Calculated properties

| Formula | Symmetry | Case | Functional | Result |
|---|---|---|---|---|
| Al2SnSe | I-42d | - | PET-OMAD-S (machine-learned potential) | Voigt–Reuss–Hill shear modulus 22.44 GPa; Hill-averaged Young's modulus 58.32 GPa; elastic constant C11 68.41 GPa; elastic constant C12 41.16 GPa; elastic constant C13 36.93 GPa; elastic constant C33 69.08 GPa |
| La2CuZnSi2 | Amm2 | - | DFT (LDA) | density of states within about 0.4 eV of the Fermi energy 0.692 states/eV per atom |
| Tl2PtBr5Cl | I4mm | - | WC | highest Γ-point phonon frequency of the simulation cell 320.7 cm⁻¹ |
| InAl2N3 | P3m1 | -3% strain applied along the [0001] axis | DFT-HSE06 | computed band gap Eg 2.6 eV |